{"formula": "(1-102)-oriented α-Al2O3 with a hydroxylated surface (4.1 terminal and 4.1 bridging OH sites/nm²)", "case": "gain peak (mostly the antisymmetric deformation of CH3 bonded to Si) in the infrared difference spectrum (after less before, reacting groups only, field normal to the surface, 20 cm-1 line width) of the step O-H* + SiMe3(NMe2) → O-SiMe3* + HNMe2, cell area 1.2 nm²", "xc": "r²SCAN+rVV10", "remark": "such values missed their lab check in r2SCAN+rVV10; the product may have lower forms", "ω_harm [cm^-1]": 1449}
{"formula": "low-cristobalite SiO2(101) (single-silanol coverage: 4.9 nm⁻²)", "case": "gain peak (mostly the O-H stretch of OH bonded to Si) in the infrared difference spectrum (after less before, reacting groups only, field normal to the surface, 20 cm-1 line width) of the step O-SiMe3* + SiH2Cl2 → O-SiH2Cl* + SiMe3Cl (earlier: SiMe3(NMe2) binds at O-H and loses NMe2 as HNMe2), cell area 1.6 nm²", "xc": "r²SCAN+rVV10", "remark": "such values missed their lab check in r2SCAN+rVV10; the product may have lower forms", "ω_harm [cm^-1]": 3834}
{"formula": "GaN(10-10), with one NH2 on each top Ga and one H on each top N", "case": "band of the Hf-N stretch of NH bonded to Ga and Hf (mixed with the Ga-N stretch of NH bonded to Ga and Hf; one mode per cell) at the reacting site after the step N-H* + HfCl4 → N-HfCl3* + HCl, 1.0 nm² cell", "xc": "r²SCAN+rVV10", "remark": "the product may have lower forms", "ω_harm [cm^-1]": 787}
{"formula": "clean Si0.25Ge0.75(001)-2×1", "case": "band of the scissor of AsH2 bonded to Si (one mode per cell) at the reacting site after the step AsH3(g) → AsH2* + H* (at the two atoms of one dimer (bare Si and bare Si)), 2.5 nm² cell", "xc": "DFT-PBEsol", "remark": "the product may have lower forms", "ω_harm [cm^-1]": 927}
{"formula": "monoclinic ZrO2", "case": "Si dopant on a Zr site adjacent to an Y dopant on a Zr site (Si_{Zr}–Y_{Zr}), charge -1, C1 symmetry, local vibrational mode: the 2nd highest of 3", "xc": "RPBE at r²SCAN's lattice", "remark": "its lab check passed, but had no case like this", "harmonic vibrational wavenumber [cm^-1]": 873}
{"formula": "bare Ru(0001) surface", "case": "band of the bend of CH bonded to two C and Ru (mixed with the C-C stretch of CH bonded to two C and Ru; the highest in wavenumber of 6 such; 2 modes per cell) at the reacting site before the step C5H5* + H* → CpH (earlier: CpH dissociates at a bond to H), cell area 1.0 nm²", "xc": "r²SCAN+rVV10", "remark": "such values missed their lab check in r2SCAN+rVV10", "harmonic band position averaged over modes with intensities as weights [cm^-1]": 1375, "harmonic band position after H → D exchange [cm^-1]": 1260}
{"formula": "bare Mo(110) surface", "case": "band of the antisymmetric deformation of CH3 bonded to three Mo (mixed with the umbrella of CH3 bonded to three Mo; the lower in wavenumber of 2 such; one mode per cell) at the reacting site after the step Pt(MeCp)Me3 → Pt(MeCp)Me2* + Me*, cell area 1.1 nm²", "xc": "r²SCAN+rVV10", "remark": "such values missed their lab check in r2SCAN+rVV10; other bonds also changed, which the equation doesn't show; the product may have lower forms", "ω_harm [cm^-1]": 1232, "harmonic band position after H → D exchange [cm^-1]": 897}
{"formula": "4H-SiC", "sg": "P63mc", "case": "C on Si's site next to Mg on Si's site, 4H polytype, charge +1, Cs symmetry, local vibrational mode: the 2nd highest of 4", "xc": "DFT-r2SCAN", "remark": "the ground state's spin is unsure; may lie within the host's longitudinal optical band", "harmonic vibrational wavenumber [cm^-1]": 975}
{"formula": "monoclinic Ga2O3", "case": "Be dopant on a Ga site adjacent to a vacant O site (Be_{Ga}–Va_{O}), charge -1, at a 6-fold site of Ga and a 3-fold site of O, C1 but nearly Cs symmetry, local vibrational mode: the highest of 2", "xc": "PBEsol at r²SCAN's lattice", "remark": "its lab check passed, but had no case like this", "harmonic vibrational wavenumber [cm^-1]": 886}
{"formula": "Ge", "case": "In on a lattice site adjacent to a F interstitial (In_{Ge}–F_{i}), at the measured lattice, charge 0, C1 but nearly Cs symmetry, local vibrational mode: the highest of 2, mainly a stretch of Ge-F", "xc": "DFT-HSE06", "remark": "the cell may be too small", "ω_harm (64-site cell, 1 k-point) [cm^-1]": 554}
{"formula": "otherwise H-covered Si(001)-2×1", "case": "band of the Si-Si stretch of SiH3 bonded to Si (mixed with the motion of the slab's own bonds; one mode per cell) at the reacting site after the step SiH3CH3(g) → SiH3* + CH3* (at the two atoms of one dimer (bare Si and bare Si)), 2.4 nm² cell", "xc": "r²SCAN+rVV10", "remark": "the product may have lower forms", "ω_harm [cm^-1]": 470, "harmonic band position after H → D exchange [cm^-1]": 458}
{"formula": "HfZrO4", "sg": "Pc", "case": "Al dopant on a Hf site adjacent to a Si dopant on a Hf site (Al_{Hf}–Si_{Hf}), polar orthorhombic phase, Hf and Zr in alternate (001) planes, charge -1, C1 symmetry, local vibrational mode: the 3rd highest of 3", "xc": "RPBE at r²SCAN's lattice", "remark": "its lab check passed, but had no case like this", "harmonic vibrational wavenumber [cm^-1]": 813}
{"formula": "MgO", "case": "Li dopant on a Mg site adjacent to a N dopant on an O site (Li_{Mg}–N_{O}), charge +3, Cs symmetry, local vibrational mode: the 2nd highest of 3, an asymmetric O-N-O stretch", "xc": "HSE06 at r²SCAN's lattice", "remark": "its lab check passed, but had no case like this", "harmonic vibrational wavenumber [cm^-1]": 975}
{"formula": "bare GaAs(110)", "case": "band of the rock of CH3 bonded to Si (mixed with the antisymmetric Si-C stretch of CH3 bonded to Si; the 3rd highest in wavenumber of 3 such; 3 modes per cell) at the reacting site after the step SiMe3(NMe2) → SiMe3* + NMe2*, cell area 1.4 nm²", "xc": "DFT-PBEsol", "remark": "the product may have lower forms", "harmonic band position averaged over modes with intensities as weights [cm^-1]": 666}
{"formula": "θ-TaN(0001), with a full layer of NH in the places of the next N", "case": "band of the bend of NH bonded to three Ta (mixed with the symmetric Ta-N stretch of NH bonded to three Ta; the 2nd highest in wavenumber of 3 such; 10 modes per cell), cell area 0.9 nm²", "xc": "DFT-PBEsol", "remark": "such values missed their lab check in r2SCAN+rVV10; an idealized termination", "harmonic band position averaged over modes with intensities as weights [cm^-1]": 708}
{"formula": "ZnO", "case": "Ag dopant on a Zn site adjacent to a Li interstitial (Ag_{Zn}–Li_{i}), charge 0, Cs symmetry, local vibrational mode: the 4th highest of 6, in a phonon gap", "xc": "DFT-r2SCAN", "remark": "its lab check passed, but had no case like this", "harmonic vibrational wavenumber [cm^-1]": 355, "vibrational frequency in the harmonic approximation with one nearby O labelled as ¹⁸O rather than ¹⁶O [cm^-1]": 351}